Computed values

formula, space group, case, theory, remark, result
Ta-Rh-Ni-Zn compound TaRhNiZn, I-4m2, "(100) facet, film 5.8 angstroms in thickness", HSE, -, electronic DOS in a window of about ±0.2 eV centered on the Fermi energy 0.421 states/eV per atom
Sr2CaP4, Fdd2, "(010) surface, 12.8 Å film", HSE, -, ionization energy 3.62 eV
Ta-Sn compound Ta8Sn, I4/mmm, "(100) facet, film 19.6 angstroms in thickness", BEEF-vdW, -, electronic DOS in a window of about ±0.2 eV centered on the Fermi energy 1.054 states/eV per atom
Ni-Zn compound Ni7Zn3, C2/m, "(110) facet, film 10.3 angstroms in thickness", GGA-PBEsol, -, surface formation energy 2.37 J/m²
Li-Pt-Sn compound LiPtSn, F-43m, -, LDA, -, calculated E_gap 0.00 eV
1T-TaS2, P-3m1, "Cu substituting for Ta, 1 in 9", HSE, -, electronic DOS in a window of about ±0.4 eV centered on the Fermi energy 0.304 states/eV per atom
Mg-Y-Zn compound MgY2Zn3, P-3m1, -, r2SCAN+D3(BJ)-ATM, -, electronic DOS in a window of about ±0.4 eV centered on the Fermi energy 0.471 states/eV per atom
dimagnesium silicide, Fm-3m, "neutral silicon vacancy defect, Si-rich environment, 48 atoms per supercell", LAK, -, defect formation enthalpy ΔH_f 3.02 eV
Br2ICl, C2/m, -, rev-vdW-DF2, -, directionally averaged hole effective mass (harmonic mean) 1.352 m_e; G_H 6.12 GPa; VRH-averaged elastic modulus E 15.75 GPa; highest Γ-point phonon frequency of the simulation cell 248.0 cm-1; ΔE_mix vs. Cmcm BrCl and Cmcm BrI -16.80 meV per atom; Hill-averaged Poisson ratio 0.288
TiMo3Se6Te2, Imm2, -, LDA, -, electronic DOS in a window of about ±0.4 eV centered on the Fermi energy 0.457 states/eV per atom
Pb4Sn2Se5Te, P3m1, "neutral selenium vacancy defect (site 5 of 5), 36-site supercell, all Δμ = 0 relative to the elemental phases", r²SCAN, doubtful, defect formation enthalpy ΔH_f 2.45 eV
Ca4Sn2N, -, "(001) film, about 7 Å thick (on the ordered crystal's own axes), with Mg for the outermost Ca", GGA-PBEsol, -, mean nearest-neighbor separation 2.505 Å; thickness between the outermost atoms 4.297 Å; first-neighbor distance from a substitutional site to the film's host atoms 2.081 Å
ZnVO3, Cmcm, -, r2SCAN+rVV10, -, maximum local spin moment 0.782 μB
Ba-Pt-In compound Ba5Pt2In, Fmmm, "cadmium replacing indium, 1/4 substitution", rMS-RPBEl, -, substitution energy 0.40 eV
zirconium germanide Zr3Ge2, P4/mbm, -, PET-OMat-S (machine-learned potential), -, E_f -0.83 eV/atom
CoNbGe2, P4/nmm, "(100) surface, 7.4 Å film", HSE, -, calculated E_gap 0.00 eV
CdHg4SeTe4, Imm2, -, HSE, doubtful: it includes the strain energy of another functional's geometry, E_f -0.34 eV/atom
Mg-Ni compound MgNi5, -, "film, in (010) orientation,, approx. thickness 11 Å, Pt instead of the outermost Ni", PBEsol+SOC, -, electronic DOS in a window of about ±0.2 eV centered on the Fermi energy 1.165 states/eV per atom; maximum local spin moment 0.474 μB; largest single-atom μ_orb (magnitude) 0.043 μB
double perovskite LiLa2ReO6 (010), -, film 8.5 angstroms in thickness, r2SCAN+rVV10, -, ionization energy 4.58 eV
NiZnAs, F-43m, -, mBEEF, -, electronic DOS in a window of about ±0.4 eV centered on the Fermi energy 0.405 states/eV per atom
ZnInPS (11-20), R3m, film 4.0 angstroms in thickness, LDA, doubtful: it includes the strain energy of another functional's geometry, surface formation energy 0.53 J/m²
cinnabar-type cadmium(II) telluride, -, "molybdenum replacing cadmium, 1/12 substitution", r2SCANh, -, calculated ε(lowest unoccupied) − ε(highest occupied) 0.455 eV; net spin magnetization integrated over the cell 2 μB; maximum local spin moment 1.892 μB
Hf2N2O, P21/m, -, LDA, doubtful: it includes the strain energy of another functional's geometry, E_f -2.54 eV/atom
TiSn2PtSe8, P1, "neutral Sn-on-Se antisite (site 3 of 8), 24-atom cell, from the pure elements", rVV10, -, defect formation enthalpy ΔH_f 0.38 eV